monoclinic Sr2AgAl (P2_1/m), (010) slab, film thickness 7.0 Å by HSE12s (remark: doubtful: it includes the strain energy of another functional's geometry) -> surface energy per unit area 0.60 J/m²
tetragonal HfTi2Si2 (P4/mbm), (100) slab, film thickness 10.3 Å by GGA-PBEsol -> surface energy per unit area 2.63 J/m²
tetragonal IrPd3 (I4/mmm), (100) slab, film thickness 5.8 Å by r²SCAN+SOC (remark: doubtful: it includes the strain energy of another functional's geometry) -> surface energy per unit area 2.02 J/m²
In2GaTe2Se (Imm2), (100) surface, 8.4 Å film by MS-PBEl (remark: doubtful: it includes the strain energy of another functional's geometry) -> surface energy per unit area 0.23 J/m²
orthorhombic Rb2AgTaS4 (Fddd), (010) slab, film thickness 16.9 Å by r²SCAN -> surface energy per unit area 0.24 J/m²
monoclinic InTaO4 (C2/m), (001) slab, film thickness 6.6 Å by N12 (remark: doubtful: it includes the strain energy of another functional's geometry) -> surface energy per unit area 1.09 J/m²
hexagonal TiCoSn (P6_3/mmc), (10-10) slab, film thickness 11.4 Å by r²SCAN+rVV10 -> surface energy per unit area 2.21 J/m²
hexagonal HCoOCl (P6_3mc), (11-20) slab, film thickness 8.2 Å by HSE06 -> surface energy per unit area 0.29 J/m²
orthorhombic Ag2GeSSe2 (Cmc2_1), (010) slab, film thickness 3.6 Å by PET-OMAD-S (machine-learned potential) -> surface energy per unit area 0.24 J/m²
trigonal TiTa6Nb2 (P-3m1), (10-10) slab, film thickness 8.0 Å by r²SCAN+SOC (remark: doubtful: it includes the strain energy of another functional's geometry) -> surface energy per unit area 2.76 J/m²
YPdAs2 (P4/nmm), (101) surface, 11.1 Å film by HSE12s (remark: doubtful: it includes the strain energy of another functional's geometry) -> surface energy per unit area 0.86 J/m²
tetragonal Rb4SSe (P4/mmm), (101) slab, film thickness 4.5 Å by GGA-PBEsol -> surface energy per unit area 0.16 J/m²
orthorhombic Ru3GaAl2 (Cmmm), (010) slab, film thickness 6.3 Å by LDA (remark: doubtful: it includes the strain energy of another functional's geometry) -> surface energy per unit area 2.66 J/m²
tetragonal MgPt4Pd4 (I4/mmm), (100) slab, film thickness 8.3 Å by GGA-PBEsol -> surface energy per unit area 2.23 J/m²
monoclinic Ti2TaNb8 (C2/m), (100) slab, film thickness 11.6 Å by HISS (remark: doubtful: it includes the strain energy of another functional's geometry) -> surface energy per unit area 2.38 J/m²
V8Co (I4/mmm), (110) surface, 18.5 Å film by GGA-PBEsol -> surface energy per unit area 2.99 J/m²
orthorhombic AuSn (Pnma), (001) slab, film thickness 11.1 Å by HSE06 (remark: doubtful: it includes the strain energy of another functional's geometry) -> surface energy per unit area 0.61 J/m²
L21 NbCo2Al, (110) slab, film thickness 6.3 Å by PET-OMat-S (machine-learned potential) -> surface energy per unit area 2.04 J/m²
rhombohedral MgHfAs2 (R-3m), (11-20) slab, film thickness 11.4 Å by GGA-PBEsol -> surface energy per unit area 1.15 J/m²
Pd4AuSn (C2/m), (100) surface, 12.5 Å film by rev-vdW-DF2 (remark: doubtful: it includes the strain energy of another functional's geometry) -> surface energy per unit area 1.65 J/m²
orthorhombic Ru3Rh2CoAl6 (Immm), (001) slab, film thickness 12.5 Å by HSE03 (remark: doubtful: it includes the strain energy of another functional's geometry) -> surface energy per unit area 2.40 J/m²
TaNb3C2N2 (P-6m2), (11-20) surface, 7.5 Å film by HSE06 (remark: doubtful: it includes the strain energy of another functional's geometry) -> surface energy per unit area 3.21 J/m²
cubic NbMo (Pm-3m), (110) slab, film thickness 6.8 Å by GGA-PBEsol -> surface energy per unit area 2.97 J/m²
hexagonal SrAl (P6_3/mmc), (10-10) slab, film thickness 11.6 Å by LDA (remark: doubtful: it includes the strain energy of another functional's geometry) -> surface energy per unit area 0.85 J/m²
tetragonal AuSn5Sb4 (I4/mmm), (100) slab, film thickness 8.5 Å by HSE06 (remark: doubtful: it includes the strain energy of another functional's geometry) -> surface energy per unit area 0.31 J/m²
Cu2GeSe3 (Cmc21), (110) surface, 11.7 Å film by OFR2 (remark: doubtful: it includes the strain energy of another functional's geometry) -> surface energy per unit area 0.37 J/m²
rhombohedral Ti2VMo2 (R-3m), (0001) slab, film thickness 4.5 Å by GGA-PBEsol -> surface energy per unit area 2.39 J/m²
tetragonal Ti3PdNi2 (P4/mmm), (101) slab, film thickness 10.8 Å by vdW-DF2 (remark: doubtful: it includes the strain energy of another functional's geometry) -> surface energy per unit area 1.67 J/m²
orthorhombic BaSrCdPBi (Cmc2_1), (100) slab, film thickness 4.6 Å by PET-OMat-S (machine-learned potential) -> surface energy per unit area 0.53 J/m²
orthorhombic Li2O (Pnma), (010) slab, film thickness 9.3 Å by r²SCAN+rVV10 (remark: doubtful: it includes the strain energy of another functional's geometry) -> surface energy per unit area 1.09 J/m²
tetragonal SrCuGaN (P4/nmm), (100) slab, film thickness 3.7 Å by HSE06 (remark: doubtful: it includes the strain energy of another functional's geometry) -> surface energy per unit area 0.84 J/m²
Y2Pt4InAl (P-3m1), (10-10) surface, 11.5 Å film by HSE06 (remark: doubtful: it includes the strain energy of another functional's geometry) -> surface energy per unit area 1.71 J/m²